Computed values

La2Zn2O5 (lanthanum zinc oxide) (space group Pnma) was studied in r²SCAN, of the electrons alone, at long wavelengths, where its birefringence equals 0.030 and its refr. index equals 2.105.

Within r²SCAN, of the electrons alone, at long wavelengths, InGa2AlO6 (space group P21/m) is found to have a birefringence of 0.040 and a refr. index of 1.906.

Within r²SCAN, of the electrons alone, at long wavelengths, clinopyroxene MgGeO3 (space group C2/c) is found to have a birefringence of 0.034 and a refr. index of 1.780. In experiments on MgGeO3 (phase not stated), the refractive index is 1.759 (at 589 nm, greatest principal value).

zircon-type lutetium vanadate was studied in HSE06, of the electrons alone, at long wavelengths, where its birefringence equals 0.168 and its refr. index equals 1.958.

Bi2Te2O5(TeO3)2 (space group P21/c) was studied in r²SCAN, of the electrons alone, at long wavelengths, where its birefringence equals 0.078 and its refr. index equals 2.239. Experimentally, Bi2Te2O5(TeO3)2 (chekhovichite, P21) has a refractive index of 2.45 (at 589 nm, least principal value).

tetragonal lanthanum orthovanadate was studied in r²SCAN, of the electrons alone, at long wavelengths, where its birefringence equals 0.206 and its refr. index equals 1.978.

SrNb2O4 (strontium niobium oxide) (space group Pbcm) was studied in HSE06, of the electrons alone, at long wavelengths, where its birefringence equals 1.090 and its refr. index equals 2.757.

orthorhombic lanthanum indium oxide (space group Pnma) was studied in r²SCAN, of the electrons alone, at long wavelengths, where its birefringence equals 0.034 and its refr. index equals 2.116.

Ba3ZnTiWO9 (space group P3m1) was studied in HSE06, of the electrons alone, at long wavelengths, where its birefringence equals 0.045 and its refr. index equals 2.103.

Sc2Ge3O9 (space group P63/mcm) was studied in r²SCAN, of the electrons alone, at long wavelengths, where its birefringence equals 0.069 and its refr. index equals 1.878.

Within HSE06, on the structure from r²SCAN, of the electrons alone, at long wavelengths, Nd2NiCoO6 (neodymium nickel cobalt oxide) (space group P21/c) is found to have a birefringence of 0.044 and a refr. index of 2.778.

Ti3GeO8 (space group C222) was studied in r²SCAN, of the electrons alone, at long wavelengths, where its birefringence equals 0.021 and its refr. index equals 2.328.

tantalum orthoborate (TaBO4) (space group I41/amd) was studied in HSE06, of the electrons alone, at long wavelengths, where its birefringence equals 0.021 and its refr. index equals 2.113.

Pr3Re2O9 (praseodymium rhenium oxide) (space group P-1) was studied in HSE06, of the electrons alone, at long wavelengths, where its birefringence equals 0.113 and its refr. index equals 2.249.

Within r²SCAN, of the electrons alone, at long wavelengths, Ca5Ge3O11 (space group P-1) is found to have a birefringence of 0.031 and a refr. index of 1.777.

AgAuSc2O4 (silver gold scandium oxide) (space group P-3m1) was studied in r²SCAN, of the electrons alone, at long wavelengths, where its birefringence equals 0.190 and its refr. index equals 2.451.

NiAsO3 (space group P1) was studied in HSE06, on the structure from r²SCAN+U, of the electrons alone, at long wavelengths, where its birefringence equals 0.061 and its refr. index equals 1.962.

Within r²SCAN, of the electrons alone, at long wavelengths, Sr2La2O5 (strontium lanthanum oxide) (space group Cmce) is found to have a birefringence of 0.074 and a refr. index of 2.056.

strontium monoaluminate (SrAl2O4) (space group C2) was studied in r²SCAN, of the electrons alone, at long wavelengths, where its birefringence equals 0.020 and its refr. index equals 1.659. Measurements on SrAl2O4 (P21) find a refractive index of 1.663 (at 589 nm, greatest principal value).

BaZn2Si2O7 (space group Cmcm) was studied in r²SCAN, of the electrons alone, at long wavelengths, where its birefringence equals 0.047 and its refr. index equals 1.698.

Within r²SCAN, of the electrons alone, at long wavelengths, SrAu2O4 (space group I41/a) is found to have a birefringence of 0.349 and a refr. index of 2.417.

Within r²SCAN, of the electrons alone, at long wavelengths, columbite-type magnesium metavanadate (space group Pbcn) is found to have a birefringence of 0.246 and a refr. index of 2.366.

Within HSE06, of the electrons alone, at long wavelengths, Tl4V2O7 (space group P-3m1) is found to have a birefringence of 0.148 and a refr. index of 2.129.

Within HSE06, of the electrons alone, at long wavelengths, Cd(IO3)F (space group P212121) is found to have a birefringence of 0.057 and a refr. index of 1.827.

Within r²SCAN, of the electrons alone, at long wavelengths, Ag2Ta4O11 (space group R-3c) is found to have a birefringence of 0.094 and a refr. index of 2.349.

Within r²SCAN, of the electrons alone, at long wavelengths, layered perovskite Ca3Ti2O7 is found to have a birefringence of 0.043 and a refr. index of 2.209. When Ca3Ti2O7 (Cmc21) is measured, the refractive index is 2.22 (at 589 nm, greatest principal value, annealed at 1200 C).

BaBeSiO4 (space group Cm) was studied in r²SCAN, of the electrons alone, at long wavelengths, where its birefringence equals 0.025 and its refr. index equals 1.680.